{"formula": "Ca2Li2PAs", "sg": "P-6m2", "xc": "MACE-MPA-0 (machine-learned potential)", "lowest zone-centre optic mode frequency (negative when imaginary) [cm-1]": 47.34}